First-principles data

* diffusion of the interstitial C along the Σ7 (321)[-111] symmetric tilt grain boundary in CsCl-type RuAl: GGA-PBEsol (remark: not checked against measurements) defect formation energy at the boundary minus that of the same defect in bulk RuAl -1.22 eV